DFT results

An In atom (bonded to 5 O; 3.49 Å from the defect) at interstitial H (charge -1; as H on metal; nearest metals In at 1.9 Å, In at 1.9 Å, In at 3.2 Å, In at 3.2 Å and In at 3.5 Å) in amorphous indium zinc oxide with an atomic In:Zn ratio of 5:1 was studied in LAK on r²SCAN geometries (remark: such values missed their lab check, which had only other elements; a learned potential made the glass; usually not the lowest form at this charge; includes a lasting rearrangement of the glass), where its C_Q(¹¹⁵In) equals -295 MHz.

An In atom (bonded to 6 O; 3.94 Å from the defect) at an O vacancy holding one H (charge -1; as H on metal; the missing O was bonded to 2 In and 1 Ga; nearest metals Ga at 1.7 Å, In at 1.8 Å, In at 2.2 Å, Ga at 3.1 Å and Ga at 3.4 Å) in a-InGaZnO (In:Ga:Zn = 3:2:1) was studied in HSE06 on r²SCAN geometries (remark: such values missed their lab check, which had only other elements; a learned potential made the glass; it may ionize in a larger cell; metals trap two of the electrons, and in HSE06 such forms are almost never as stable as charge +1), where its C_Q(¹¹⁵In) equals 151 MHz.

Within r²SCAN, an In atom (bonded to 5 O; 2.15 Å from the defect) at an O vacancy with one H 3.7 Å away (charge -1; as H on metal; the missing O was bonded to 1 In, 1 Ga and 1 Zn; the metals nearest to the vacant site are In at 2.2 Å, In at 2.6 Å, Ga at 3.3 Å, Zn at 3.6 Å and Ga at 3.8 Å) in a-InGaZnO (In:Ga:Zn = 2:1:1) (remark: such values missed their lab check, which had only other elements; a learned potential made the glass; it may ionize in a larger cell; metals trap two of the electrons, and in HSE06 such forms are almost never as stable as charge +1; includes a lasting rearrangement of the glass) is found to have a C_Q(¹¹⁵In) of 306 MHz and a η (EFG) of 0.68.

An In atom (bonded to 6 O; 3.89 Å from the defect) at an O vacancy (charge +2; the missing O was bonded to 3 In and 1 Ga; nearest metals Ga at 2.3 Å, In at 2.6 Å, In at 2.6 Å, In at 2.6 Å and Zn at 2.7 Å) in a-InGaZnO (In:Ga:Zn = 4:1:1) was studied in r²SCAN (remark: such values missed their lab check, which had only other elements; a learned potential made the glass), where its C_Q(¹¹⁵In) equals -264 MHz and its η (EFG) equals 0.87.

An In atom (with a share of the trapped electrons; neighbours O at 2.11, 2.13 and 2.18 Å; nearest metal Ga at 2.75 Å; 1.49 Å from the defect) at an O vacancy (charge 0; the missing O was bonded to 1 In and 2 Ga; nearest metals In at 1.5 Å, Ga at 1.8 Å, Ga at 2.5 Å, Ga at 3.0 Å and Ga at 3.6 Å) in amorphous indium gallium oxide with an atomic In:Ga ratio of 1:1 was studied in r²SCAN (remark: such values missed their lab check, which had only other elements; a learned potential made the glass), where its C_Q(¹¹⁵In) equals 159 MHz and its η (EFG) equals 0.70.

Within r²SCAN, an In atom (bonded to 6 O; 3.81 Å from the defect) at an O vacancy (charge +2; the missing O was bonded to 3 In and 1 Ga; nearest metals In at 2.0 Å, In at 2.0 Å, Ga at 2.2 Å, In at 2.6 Å and Ga at 3.7 Å) in amorphous In-Ga oxide (In:Ga = 3:1) (remark: such values missed their lab check, which had only other elements; a learned potential made the glass) is found to have a C_Q(¹¹⁵In) of 165 MHz and a η (EFG) of 0.17.

An In atom (bonded to 5 O; 3.41 Å from the defect) at an O vacancy (charge 0; the missing O was bonded to 1 In and 2 Zn; nearest metals In at 1.2 Å, Zn at 1.8 Å, Zn at 1.8 Å, In at 3.4 Å and Zn at 3.5 Å) in amorphous indium zinc oxide with an atomic In:Zn ratio of 1:1 was studied in r²SCAN (remark: such values missed their lab check, which had only other elements; a learned potential made the glass), where its C_Q(¹¹⁵In) equals -149 MHz and its η (EFG) equals 0.62.

An In atom (bonded to 6 O; to 5 O without the defect; 2.74 Å from the defect) at an O vacancy with two H 2.2 and 4.7 Å away (charge +2; as one H on metal and a hydroxyl; the missing O was bonded to 2 In, 1 Ga and 1 Zn; the metals nearest to the vacant site are Zn at 2.0 Å, Ga at 2.1 Å, In at 2.5 Å, In at 2.9 Å and Ga at 3.2 Å) in a-InGaZnO (In:Ga:Zn = 1:2:1) was studied in HSE06 on r²SCAN geometries (remark: such values missed their lab check, which had only other elements; a learned potential made the glass), where its C_Q(¹¹⁵In) equals -249 MHz.

An In atom (bonded to 5 O; 2.12 Å from the defect) at an O vacancy holding one H (charge +1; as H on metal; the missing O was bonded to 2 In and 2 Zn; nearest metals Zn at 1.8 Å, Zn at 2.0 Å, In at 2.1 Å, In at 3.0 Å and In at 3.7 Å) in amorphous indium zinc oxide with an atomic In:Zn ratio of 2:1 was studied in r²SCAN (remark: such values missed their lab check, which had only other elements; a learned potential made the glass; includes a lasting rearrangement of the glass), where its C_Q(¹¹⁵In) equals -204 MHz and its η (EFG) equals 0.81.

Within HSE06 on r²SCAN geometries, an In atom (bonded to 6 O; 2.72 Å from the defect) at interstitial H (charge +1; as a hydroxyl; nearest metals In at 2.5 Å, In at 2.6 Å, In at 2.7 Å, In at 2.8 Å and In at 3.0 Å) in In₂O₃ in the amorphous phase (remark: such values missed their lab check, which had only other elements; a learned potential made the glass) is found to have a C_Q(¹¹⁵In) of -182 MHz.

An In atom (bonded to 6 O; 3.64 Å from the defect) at an O vacancy holding one H (charge -1; as H on metal; the missing O was bonded to 4 Zn; nearest metals Zn at 1.9 Å, Zn at 1.9 Å, Zn at 2.0 Å, Zn at 2.5 Å and In at 3.0 Å) in amorphous indium zinc oxide with an atomic In:Zn ratio of 1:5 was studied in r²SCAN (remark: such values missed their lab check, which had only other elements; a learned potential made the glass; it may ionize in a larger cell; metals trap two of the electrons, and in HSE06 such forms are almost never as stable as charge +1; the sign means little, as η is near 1), where its C_Q(¹¹⁵In) equals -187 MHz and its η (EFG) equals 1.

Within r²SCAN, an In atom (bonded to 5 O; 2.36 Å from the defect) at an O vacancy (charge +2; the missing O was bonded to 1 In, 1 Ga and 2 Zn; nearest metals Zn at 1.5 Å, Ga at 2.3 Å, In at 2.4 Å, Ga at 3.2 Å and Zn at 3.3 Å) in a-InGaZnO₄ (low density, 5.53 g/cc) (remark: such values missed their lab check, which had only other elements; a learned potential made the glass) is found to have a C_Q(¹¹⁵In) of 384 MHz and a η (EFG) of 0.28.

Within r²SCAN with semicore states, an In atom (bonded to 5 O at 2.10 to 2.29 Å) in amorphous In-Ga-Zn oxide (In:Ga:Zn = 5:1:6) (defect-free, quenched sample 6) (remark: such values missed their lab check, which had only other elements; a learned potential made the glass) is found to have a C_Q(¹¹⁵In) of -258 MHz.

An In atom (neighbours O at 2.12, 2.12, 2.15, 2.15, 2.20 and 2.30 Å; nearest metal Zn at 3.02 Å; 2.78 Å from the defect) at interstitial H (charge +1; as a hydroxyl; nearest metals In at 2.5 Å, Zn at 2.6 Å, In at 2.6 Å, Zn at 2.7 Å and Zn at 2.8 Å) in a-InGaZnO (In:Ga:Zn = 2:1:3) was studied in LAK on r²SCAN geometries (remark: such values missed their lab check, which had only other elements; a learned potential made the glass), where its C_Q(¹¹⁵In) equals -104 MHz and its η (EFG) equals 0.70.

An In atom (bonded to 5 O; 3.44 Å from the defect) at an O vacancy (charge +2; the missing O was bonded to 1 In and 2 Ga; nearest metals Ga at 2.4 Å, In at 2.5 Å, Ga at 2.5 Å, Zn at 2.9 Å and Zn at 3.3 Å) in amorphous In-Ga-Zn oxide (In:Ga:Zn = 1:3:2) was studied in r²SCAN (remark: such values missed their lab check, which had only other elements; a learned potential made the glass), where its C_Q(¹¹⁵In) equals -191 MHz and its η (EFG) equals 0.11.

An In atom (with a share of the trapped electrons; neighbours O at 2.18, 2.24, 2.25 and 2.36 Å; nearest metal In at 3.08 Å; 1.6 Å from the defect) at an O vacancy holding one H (charge -1; as H on metal; the missing O was bonded to 2 In and 2 Ga; nearest metals In at 1.6 Å, In at 2.0 Å, Ga at 2.2 Å, Ga at 3.0 Å and Ga at 3.3 Å) in amorphous indium gallium oxide with an atomic In:Ga ratio of 2:1 was studied in r²SCAN (remark: such values missed their lab check, which had only other elements; a learned potential made the glass; it may ionize in a larger cell; metals trap two of the electrons, and in HSE06 such forms are almost never as stable as charge +1; includes a lasting rearrangement of the glass), where its C_Q(¹¹⁵In) equals -145 MHz and its η (EFG) equals 0.59.